{"formula": "Ti4N3", "sg": "I4/mmm", "case": "at 5 GPa", "xc": "DFT (r2SCAN)", "change in volume [%]": -1.948}
{"formula": "Cs3O4F", "sg": "I4/mmm", "case": "at 8 GPa", "xc": "DFT (r2SCAN)", "change in volume [%]": -19.30}
{"formula": "Al2SSe2", "sg": "I41md", "case": "at 4 GPa", "xc": "hybrid DFT (HSE06)", "change in volume [%]": -10.99}
{"formula": "CS14", "sg": "R-3m", "case": "at 2 GPa", "xc": "HSE06+D3", "change in volume [%]": -16.57}
{"formula": "Al2Ti4CN", "sg": "P-31m", "case": "at 20 GPa", "xc": "DFT (r2SCAN)", "change in volume [%]": -9.816}
{"formula": "γ-MnS", "sg": "P63mc", "case": "at 4.5 GPa", "xc": "DFT-PBEsol", "remark": "not the ground state", "change in volume [%]": -9.197}
{"formula": "chalcopyrite MgGeAs2", "case": "at 0.5 GPa", "xc": "hybrid DFT (HSE06)", "change in volume [%]": -0.807}
{"formula": "Rh2RuHf3", "sg": "P4/mmm", "case": "at 4 GPa", "xc": "DFT (r2SCAN)", "change in volume [%]": -1.900}
{"formula": "Zn2Pb2SeTe3", "sg": "P-4m2", "case": "at 6 GPa", "xc": "DFT (r2SCAN)", "change in volume [%]": -13.02}
{"formula": "CaCrRh2", "sg": "P4/mmm", "case": "at 6 GPa", "xc": "DFT-PBEsol", "change in volume [%]": -4.164}
{"formula": "HfRu2Cu", "sg": "P4/mmm", "case": "at 4 GPa", "xc": "DFT (r2SCAN)", "change in volume [%]": -1.739}
{"formula": "TiS2", "sg": "R-3m", "case": "at 4 GPa", "xc": "r2SCAN+D3(BJ)", "change in volume [%]": -8.578}
{"formula": "Al4IrRh3", "sg": "P4/mmm", "case": "at 10 GPa", "xc": "DFT (r2SCAN)", "change in volume [%]": -4.009}
{"formula": "ZnSnPbSe3", "sg": "I4mm", "case": "at 1 GPa", "xc": "DFT (r2SCAN)", "change in volume [%]": -2.464}
{"formula": "AuAlB4", "sg": "P6/mmm", "case": "at 9 GPa", "xc": "DFT (r2SCAN)", "change in volume [%]": -4.622}
{"formula": "HfWS2Te2", "sg": "P-3m1", "case": "at 4.5 GPa", "xc": "r2SCAN+D3(BJ)", "change in volume [%]": -7.391}
{"formula": "MgK2Cl2I2", "sg": "I4/mmm", "case": "at 0.5 GPa", "xc": "hybrid DFT (HSE06)", "change in volume [%]": -2.698}
{"formula": "alpha-KrF2", "sg": "I4/mmm", "case": "at 1 GPa", "xc": "HSE06+D3", "change in volume [%]": -8.160}
{"formula": "Ge7Si6C3", "sg": "R3m", "case": "at 6 GPa", "xc": "DFT (r2SCAN)", "change in volume [%]": -5.484}
{"formula": "NbMoN2", "sg": "R-3m", "case": "at 9 GPa", "xc": "DFT (r2SCAN)", "change in volume [%]": -2.541}
{"formula": "GeSe", "sg": "P63/mmc", "case": "at 0.5 GPa", "xc": "DFT (r2SCAN)", "change in volume [%]": -0.840}
{"formula": "V7Ta", "sg": "I4/mmm", "case": "at 8 GPa", "xc": "DFT (r2SCAN)", "change in volume [%]": -3.843}
{"formula": "Pd2MoTi3", "sg": "P-3m1", "case": "at 4 GPa", "xc": "DFT (r2SCAN)", "change in volume [%]": -2.155}
{"formula": "CdSn4Se5", "sg": "I4/m", "case": "at 4.5 GPa", "xc": "DFT (r2SCAN)", "change in volume [%]": -7.098}
{"formula": "NiPt2PdGe2", "sg": "P3m1", "case": "at 3 GPa", "xc": "DFT (r2SCAN)", "change in volume [%]": -1.800}
{"formula": "Co2BaGe", "sg": "P63/mmc", "case": "at 3 GPa", "xc": "DFT-PBEsol", "change in volume [%]": -5.476}
{"formula": "PtSSe", "sg": "P3m1", "case": "at 1.5 GPa", "xc": "r2SCAN+D3(BJ)", "change in volume [%]": -4.771}
{"formula": "SnGe2STe2", "sg": "P-3m1", "case": "at 1 GPa", "xc": "DFT (r2SCAN)", "change in volume [%]": -1.795}
{"formula": "InAgTe2", "sg": "I-42d", "case": "at 3 GPa", "xc": "hybrid DFT (HSE06)", "change in volume [%]": -6.264}
{"formula": "Sn4AgAu2", "sg": "R-3m", "case": "at 6 GPa", "xc": "DFT (r2SCAN)", "change in volume [%]": -6.447}
{"formula": "AlLaSiO", "sg": "P63mc", "case": "at 2.5 GPa", "xc": "hybrid DFT (HSE06)", "change in volume [%]": -2.487}
{"formula": "α-Ti3C2Si", "case": "at 6 GPa", "xc": "DFT (r2SCAN)", "change in volume [%]": -2.876}